Calculated properties

r²SCAN run on clinopyroxene CaFeSi2O6 finished: bulk modulus of elasticity = 118 GPa, shear modulus G = 57 GPa, Young's modulus of elasticity = 147 GPa; vs experimental value: bulk modulus = 120 GPa (hedenbergite, single crystal, 298 K, adiabatic), shear modulus = 61 GPa (hedenbergite, single crystal, 298 K, isotropic aggregate value)
r²SCAN run on Sc2Mn2Fe15 in R-3m finished: E_f = 0.0 eV per atom
GGA-PBEsol run on (10-10)-oriented Hf5AgSn3 surface in P63/mcm finished: γ_surf = 1.5 J m-2
r²SCAN run on Lu2MnSn2 in P4/mbm finished: K0 = 71 GPa
r²SCAN run on Ge5Si11 in P1 finished: volume = 21 A^3/atom
r2SCAN+rVV10 run on Ac3SiTe2 in Fddd finished: shear modulus G = 30 GPa, Young's modulus of elasticity = 76 GPa
RPBE against the same mixture relaxed again run on CeYRh4 in F-43m, compare: mixture finished: energy above the competing-phase mixture (RPBE) = 24 meV per atom
r²SCAN run on Y2MgO in R-3m finished: calculated band gap = 0.0 eV